Computed values

DFT (r2SCAN) gives BN (P63mc) (wurtzite structure, in tension along [2-1-10], other stresses relaxed) a deformation energy ΔE at 1% strain in tension of 1.7 meV per atom, a deformation energy ΔE at 2.5% strain in tension of 10.3 meV per atom, a deformation energy ΔE at 5% strain in tension of 38.9 meV per atom, a deformation energy ΔE at 7.5% strain in tension of 82.7 meV per atom, a deformation energy ΔE at 10% strain in tension of 138.7 meV per atom and a deformation energy ΔE at 12.5% strain in tension of 204.3 meV per atom.

PBEsol on HSE06 geometries gives a titanium dopant on a zirconium site next to a gallium dopant on a zirconium site in baddeleyite (ZrO$_2$) (charge 0, spin 1/2, about C1 symmetry, nucleus: O with 1 Ti at 2.08 Å and 3 Zr at 2.19 to 2.38 Å, 2.47 Å from the atom with the most spin) (remark: a lower, rearranged state exists; the sign means little, as η is near 1) a ¹⁷O nuclear quadrupole coupling e²Qq/h of -1.98 MHz.

DFT (r2SCAN) predicts that an O atom (bonded to 3 In; 2.09 Å from the defect) at interstitial H (charge +1; as a hydroxyl; nearest metals Zn at 2.5 Å, Zn at 2.6 Å, In at 2.8 Å, In at 2.8 Å and In at 3.2 Å) in amorphous In-Ga-Zn oxide (In:Ga:Zn = 2:1:2) (remark: such values missed their lab check; a learned potential made the glass; includes a lasting rearrangement of the glass) has a ¹⁷O NMR quadrupolar coupling parameter C_Q of 4.13 MHz and a η (EFG) of 0.16.

hybrid DFT (HSE06) gives the copper interstitial next to a lanthanum dopant on a hafnium site in monoclinic HfO$_2$ (#14) (charge -1, spin 1/2, about C1 symmetry, nucleus: Hf with 7 O at 2.03 to 2.29 Å, 4.31 Å from the atom with the most spin) (remark: hardly checked against measurements for such a metal; this charge is never the stable one; the orbital term is left out, and may be large; the isotropic part lacks core polarization) an isotropic hyperfine coupling constant of ¹⁷⁷Hf of 46.8 MHz and a dipolar ¹⁷⁷Hf hyperfine coupling constant T (A∥ = a$_{iso}$ + 2T) of 1.44 MHz.

ωB97M-V/C-PCM//B3LYP-D4 with no outer waters gives the aqueous equilibrium [Al(H2O)6]³⁺ + C6H15NO3 ⇌ [Al(C6H15NO3)(H2O)5]³⁺ + H2O (ligand, in any protonation state: triethanolamine) (remark: the same calculation in ωB97M-V/SMD missed its lab check) a log10 of the complex formation constant at 25 °C of 16.1.

HSE06-D3(BJ)//r2SCAN+rVV10 predicts that the etch step (*O)3Si(OCH3) + HCl(g) → (*O)3SiCl + CH3OH(g) (HCl replacing OCH3) on α-cristobalite SiO$_2$(101) with a surface OCH$_3$ density of 4.9 nm⁻² (1.63 nm² cell) (remark: r2SCAN+rVV10 missed its lab check on barriers) has an activation barrier relative to the adsorbed reactants of 1.33 eV, a TS energy relative to isolated reactants of 1.00 eV, a backward barrier from the surface-bound products of 1.11 eV and an overall E$_a$ (max. rise from any state to a later one, incl. desorption) of 1.33 eV.

DFT (r2SCAN) predicts that a Zn atom (bonded to 4 O; 3.41 Å from the defect) at an O vacancy with one H 4.0 Å away (charge +1; as H on metal; the missing O was bonded to 1 In and 2 Zn; the metals nearest to the vacant site are Zn at 1.8 Å, In at 2.2 Å, Zn at 2.3 Å, In at 2.8 Å and Ga at 3.1 Å) in amorphous InGaZnO4 (cooled at 270 K/ps) (remark: such values missed their lab check; a learned potential made the glass; includes a lasting rearrangement of the glass) has a ⁶⁷Zn quadrupolar coupling constant C_Q of -23.5 MHz and a η (EFG) of 0.26.

DFT (r2SCAN) predicts that interstitial Ge in amorphous Ta$_{39}$Al$_{14}$N$_{47}$ (relaxed from the largest voids, mean over sites) (remark: not checked against measurements; a learned potential made the glass) has a heat of solution relative to bulk Ge of 2.36 eV.

r2SCAN molecular dynamics gives the recoil ejection of SiCl from the surface of Si$_{0.5}$Ge$_{0.5}$(100)-(2×1) with one H per dimer atom and 4.9 Cl per nm² substituted for H (kick along the outward normal to the group SiCl as a whole, which has 3 Si-Ge bonds to the surface and whose Si lies 2.03 Å below the highest atom, 1.22 nm² cell at 0 K, one trajectory after a recoil of 7.965 eV) a perpendicular kinetic energy E$_⊥$ of SiCl at 12.22 fs of 6.84 eV, a perpendicular kinetic energy E$_⊥$ of SiCl at 23.82 fs of 4.94 eV, a perpendicular kinetic energy E$_⊥$ of SiCl at 36.7 fs of 3.37 eV, a perpendicular kinetic energy E$_⊥$ of SiCl at 54.3 fs of 2.44 eV, a perpendicular kinetic energy E$_⊥$ of SiCl at 74.1 fs of 1.90 eV and a perpendicular kinetic energy E$_⊥$ of SiCl at 96.1 fs of 1.47 eV.

rev-vdW-DF2 gives the band of the antisymmetric deformation of CH3 bonded to Si (6 modes per cell) at the reacting site before the step O-SiMe3* + Al2Me6 → O-Al2Me5* + SiMe4 (earlier: SiMe3(NMe2) binds at O-H and loses NMe2 as HNMe2) on hydroxylated α-Al$_2$O$_3$(0001) slab bearing 15.3 bridging OH per square nanometer of surface (1.4 nm² cell) (remark: such values missed their lab check in r2SCAN+rVV10) an ω$_{harm}$ (intensity-weighted mean) of 1443 cm⁻¹.

ωB97X-D3(BJ) gives the reactant complex of the gas-phase protolysis WO(NH2)Cl3 + NH3 → WO(NH2)2Cl2 + HCl (singlet) a r(W–Cl) of the scissile bond of 2.45 Å, a MBO of the W–Cl bond that breaks in the reaction of 0.86, a r(H–N) of the scissile bond of 1.02 Å, a MBO of the H–N bond that breaks in the reaction of 0.95, a tungsten–nitrogen distance for the bond that the reaction forms of 2.29 Å and a bond order (Mayer) of the W–N bond formed on going from reactants to products of 0.48.

B2GP-PLYP-D3(BJ)//ωB97X-D3(BJ) gives the gas-phase dissociative electron attachment e⁻ + Ti(OMe)3(OSiMe3) → Ti(OMe)3 + OSiMe3⁻ (remark: not checked against measurements) a thermochemical threshold E$_{th}$(0 K) of 2.07 eV.

PBE0-D3(BJ)/SMD//B3LYP-D4 predicts that the aqueous cleavage of the Si-Si bond of SiH3-SiH3 (a cluster model of silicon) by HF2⁻ (1 further explicit water, etchant at 1 mol/L, associative path) (remark: this method missed its lab check; with so few waters the barrier may be far off) has a Gibbs energy of activation at 25 °C taken as the largest increase from the reactants or any preceding minimum of 99.2 kJ/mol and a log10 k (Eyring, per bond, k in s⁻¹, 25 °C, 1 M etchant) of -4.6.

DFT (r2SCAN) predicts that a Zn atom (bonded to 4 O; to 5 O without the defect; 3.28 Å from the defect) at interstitial H (charge -1; as a hydroxyl; nearest metals Zn at 2.4 Å, Zn at 2.7 Å, Zn at 2.7 Å, In at 2.8 Å and In at 2.9 Å) in amorphous In-Zn oxide (In:Zn = 1:3) (remark: such values missed their lab check; a learned potential made the glass; it may ionize in a larger cell; metals trap two of the electrons, and in HSE06 such forms are almost never as stable as charge +1; includes a lasting rearrangement of the glass) has a ⁶⁷Zn quadrupolar coupling constant C_Q of -21.2 MHz and a η (EFG) of 0.59.

DFT (r2SCAN) predicts that an O atom (bonded to 2 Ga and 1 Zn; 3.56 Å from the defect) at an O vacancy (charge 0; the missing O was bonded to 1 In, 1 Ga and 2 Zn; nearest metals In at 1.6 Å, Ga at 1.9 Å, Zn at 2.1 Å, Zn at 2.1 Å and Zn at 3.5 Å) in a-In–Ga–Zn–O with cation ratio In:Ga:Zn = 1:3:6 (remark: such values missed their lab check; a learned potential made the glass) has a ¹⁷O NMR quadrupolar coupling parameter C_Q of 4.16 MHz and a η (EFG) of 0.24.

harmonic transition-state theory on optB88-vdW//rev-vdW-DF2 predicts that the reaction H2O* → OH* + H* on Al/Rh-terminated RhAl(110) precovered with 3.0 AlCl per nm² (1.01 nm² cell) (remark: the same calculation in rev-vdW-DF2 missed its lab check on clean surfaces' barriers; the search may have missed a lower arrangement of the layer) has a log₁₀ of the forward rate constant k$_f$ (s⁻¹) at 200 °C of 6.9, a log₁₀ of the forward rate constant k$_f$ (s⁻¹) at 300 °C of 7.9, a log₁₀ of the forward rate constant k$_f$ (s⁻¹) at 400 °C of 8.6 and a common logarithm of the rate constant of the back reaction in s⁻¹ per site, at 300 °C and unit coverages of 3.9.

hybrid DFT (HSE06) gives a chlorine dopant on a carbon site next to a boron dopant on a silicon site in 4H-SiC (4H polytype, charge -1, spin 1/2, on the hexagonal site of C and the quasi-cubic site of Si, about C1 symmetry, nucleus: C with 4 Si at 1.83 to 1.89 Å, 1.83 Å from the atom with the most spin) an A$_{iso}$(¹³C) of 32.8 MHz, a ¹³C anisotropic hyperfine parameter b (A∥ = a + 2b) of 1.98 MHz, a Voronoi spin population of the atom of 0.032 electrons, a s-orbital spin population in the atom's PAW sphere of 0.004 electrons and a site-projected net spin of p character (PAW sphere) of 0.005 electrons.

rev-vdW-DF2 predicts that the reaction WOF4* + Si* → WOF3* + SiF* on Si-terminated tetragonal WSi2(112) precovered with 14.5 Si per nm² (1.24 nm² cell) (remark: this method missed its lab check on clean surfaces' barriers; the surface itself rearranges; the layer rearranges into a higher form than its reference, and a lower one may exist; the search may have missed a lower arrangement of the layer; the clean surface was searched harder than the layer; it binds differently on the clean surface) has a change in apparent activation energy relative to the clean surface, both measured from the gas phase of 0.48 eV.

rev-vdW-DF2 predicts that an ordered monolayer of the phosphonic acid C11H23O3P (R-PO(OH)2 → RPO3H* + H*, R = undec-10-enyl, H* on a surface anion) on bare monoclinic WO3(001) (remark: this kind of calculation missed its lab check; at one density or more, protons moved, so the layer isn't quite the equation's product) has a surface density that minimises the energy per molecule, of the two values 1.84 and 3.69 of 1.84 molecules/nm².

r2SCAN+rVV10 predicts that aniline adsorbed on hydroxylated tetragonal SrTiO3(001), SrO-ended, with 3.3 OH that bridge two Sr and 3.3 lattice OH per nm² (coverage 0.83 per nm², intact) (remark: the real surface's reconstruction is left out; the surface is metastable, as it has a lower form; a bond of the surface opens) has a deformation energy of the surface of 0.35 eV, a deformation energy of the adsorbate of 0.07 eV, an interaction energy between the distorted adsorbate and distorted surface of -1.55 eV and a nonlocal dispersion component of E$_{ads}$ of -0.48 eV.

r2SCAN+rVV10 predicts that In4 adsorbed on single-layer 1T-PtSe$_2$ (unreacted with the surface) (remark: this method missed its lab check) has a heaped or upright minus flat-lying energy difference of 0.60 eV.

DFT (r2SCAN) gives the phosphorus interstitial in IrSi (#62) (another low site, P takes a site of Si and pushes that atom out, P next to 6 Ir and 2 Si, host Si displaced off the lattice sites, 0.14 Å from the nearest ideal Si site) (remark: rough, from a coarse k-mesh) an Ω$_{rel}$ of 14.7 Å3.

DFT (r2SCAN) gives PtAl$_2$ (#225) (fluorite-type structure, in uniaxial strain normal to (110), lateral lattice held) (remark: not checked against measurements; approximate; only a few wavevectors were tested) an ideal strength (true stress, limited by phonon instability) of 23.8 GPa and a critical engineering tensile strain ε$_c$ for the first lattice instability of 16.2 %.

rev-vdW-DF2 gives a SiH$_3$Cl adsorbate on Si-terminated TaSi$_2$(10$\bar{1}$2) bearing 7.9 Br atoms nm⁻² (1.53 nm² cell) (remark: the surface itself rearranges; an adsorbed state may be short-lived; the layer has a lower arrangement that the search missed; may include a further rebuilding of the surface) a d_Si–H of the adsorbed species of 1.49 Å and a d_Si–Cl of the adsorbed species of 2.08 Å.

LAK on r2SCAN geometries gives an O atom (bonded to 2 Ga; to 3 Ga without the defect; 2.31 Å from the defect) at an O vacancy (charge +2; the missing O was bonded to 3 Ga; nearest metals Ga at 1.6 Å, Ga at 2.4 Å, Ga at 3.1 Å, In at 3.3 Å and Ga at 3.6 Å) in non-crystalline In-Ga oxide of metal composition In:Ga = 1:5 (remark: such values missed their lab check; a learned potential made the glass; includes a lasting rearrangement of the glass; the sign means little, as η is near 1) a ¹⁷O NMR quadrupolar coupling parameter C_Q of -5.21 MHz.

DFT (r2SCAN) predicts that the zinc interstitial in Ta$_2$C (#164) (remark: not checked against measurements) has a dissolution energy of Zn, referenced to bulk Zn of 4.86 eV.

hybrid DFT (HSE06) gives a molybdenum dopant on an indium site next to an aluminum dopant on an indium site in bixbyite In$_2$O$_3$ (in its lowest form at each charge) (remark: the supercell may bias an open shell's anisotropy; not checked against measurements) a lowest eigenvalue of the elastic dipole tensor in charge state +2, with the Fermi level at the VBM (positive for lattice expansion) of -16.6 eV, an intermediate principal component of the defect elastic dipole in charge state +2, Fermi energy at the valence-band maximum, positive for a defect that expands the host of -11.7 eV and a largest principal value of the elastic dipole tensor in charge state +2 with the Fermi level at the VBM (positive for lattice expansion) of -10.2 eV.

DFT (r2SCAN) gives heavily doped InSb (F-43m) with 3.12% substitution of Sb by C ([C] = 4.5×10²⁰ cm⁻³) (periodic array of neutral dopants, at the undoped r2SCAN+rVV10 lattice, no spin-orbit coupling) (remark: the same calculation in HSE06 missed its lab check) a calculated band gap change of the undoped host at the same hole concentration in a jellium background of 0.004 eV, an absorption-edge upshift ΔE (undoped host + jellium, same hole concentration p) of 0.407 eV, an optical effective mass for the same hole doping modelled by a uniform neutralising background instead of dopants of 0.377 m0 and an unscreened plasma energy of the undoped host at the same hole concentration with a jellium background of 1.28 eV.

RPBE//rev-vdW-DF2 gives the reaction Cu(hfac)2* → Cu(CF3C(O)CC(CF3)O)(hfac)* + H* on Al/Cu-terminated θ-CuAl2(101) (hfac: hexafluoroacetylacetonate) (remark: the surface itself rearranges; the barrier may be far too high, as the path may not begin at the reactant's lowest pose; it probably has a faster way to split) an E$_{TS}$ − E(gas-phase reactant) of 0.03 eV.

r2SCAN+rVV10 predicts that the reaction Sc(Me2amd)2* + F* → Sc vacancy + ScF(Me2amd)2(g) (Me2amd = N,N'-dimethylacetamidinate) at a top Sc atom (originally bonded to 6 F) on six-coordinated surface site of ScF$_3$(100) (1.62 nm² cell) (remark: not checked against measurements; a state may be metastable; includes a rearrangement of the surface; the vacancy's form may be peculiar to r2SCAN+rVV10) has an energy required for desorption of the etch product of 4.41 eV.

hybrid DFT (HSE06) gives the fluorine interstitial next to substitutional gold in Si (in its lowest form at each charge) a hydrostatic strain-induced shift in formation energy for charge state q = -1 at ΔV/V = -1.5%, with E$_F$ at the valence band maximum of 146 meV, a hydrostatic strain-induced shift in formation energy for charge state q = -1 at ΔV/V = +1.5%, with E$_F$ at the valence band maximum of -146 meV, a formation energy relative to the unstrained crystal at +2% biaxial strain in the (001) plane, most stable orientation, defect charge -1, Fermi energy at the valence band edge of -438 meV, a strain-induced shift in formation energy for the lowest-energy defect orientation, uniaxial stress along [110], -1% strain, q = -1, E$_F$ = E$_{VBM}$ of -94 meV and a strain-induced shift in formation energy for the lowest-energy defect orientation, uniaxial stress along [110], +1% strain, q = -1, E$_F$ = E$_{VBM}$ of -173 meV.

harmonic transition-state theory on RPBE//rev-vdW-DF2 predicts that the reaction RhCl(CO)$_2$* + H* → Rh(CO)$_2$* + HCl* on the Rh(111) surface (remark: a ligand is bound by another atom than usual; no saddle, and the path may rise further) has a common logarithm of the rate constant of the back reaction in s⁻¹ per site, at 300 °C and unit coverages of 13.0.